| Formula | Case | Method | Remark | Result |
|---|---|---|---|---|
| Si dangling bond with two Si and one O back bonds near the Si(001)/Al$_{2}$O$_{3}$ interface | 0.6 Å into the Si from interface 2, the lower (001) face of Si against Al2O3, total charge 0, reaction: Si• + HCl → Si-Cl + H | DFT-r2SCAN | one path at one site in one model; the released atom ends up bonded, not free; an end point may not be fully relaxed; the path dips below its start; not checked against measurements | E$_{IS}$ relative to neutral DB + HCl(g) 0.65 eV |
| non-crystalline InGaZnO$_{4}$ formed by cooling at 270 kelvin per picosecond | H atom (neighbours Ga at 1.62 Å (which has 3 O), Zn at 2.09 Å (3 O), In at 2.30 Å (5 O); nearest O at 2.63 and 2.71 Å) at an O vacancy holding one H (charge 0; as H on metal; the missing O was bonded to 2 In, 1 Ga and 1 Zn; nearest metals Ga at 1.8 Å, Zn at 2.0 Å, In at 2.3 Å, In at 3.6 Å and In at 3.7 Å) | HSE06 on r²SCAN geometries | not checked against measurements; a learned potential made the glass; this form is never the stable one in HSE06 | one-third of the trace of the ¹H hyperfine tensor 3.0 MHz; A$_{min}$(¹H) (hyperfine principal value of smallest magnitude) 2.1 MHz; principal ¹H hyperfine coupling constant of intermediate magnitude 2.4 MHz; largest-magnitude principal value of the ¹H hyperfine tensor 4.5 MHz |